Computed values

C18H15IO2S [P21] was studied in r²SCAN+rVV10, where its mean Bader basin volume (C) equals 10.0 Å³, its mean Bader basin volume (H) equals 6.6 Å³, its mean Bader basin volume (O) equals 15.5 Å³, its mean Bader basin volume (S) equals 26.3 Å³ and its mean Bader basin volume (I) equals 45.6 Å³.